Task: estimate the MACE-MPA-0 (machine-learned potential) result for an ordered Si0.5Ge0.5(0 1 0) slab (space group #38) (5.9 Å slab, dangling bonds saturated with H).
Answer: surface energy referenced to the bulk and molecular H2 0.198 J/m2